crystal & system & functional & ²⁷Al C$_{Q}$ [MHz] & nuclear quadrupole coupling asymmetry η & atomic spin population (Voronoi partitioning) [electrons] & s-projected spin magnetization within the atom's PAW sphere [electrons] & site-projected net spin of p character (PAW sphere) [electrons] & integrated d spin density inside the atomic PAW sphere [electrons] \\
\hline
AlN & Na$_{\mathrm{Al}}$, charge -1, spin 1/2, about Cs symmetry, nucleus: Al with 4 N at 1.87 to 1.88 Å, 1.88 Å from the atom with the most spin, mean of 2 alike & HSE06 & 4.14 & 0.73 & -0.003 & -0.003 & -0.006 & 0.004 \\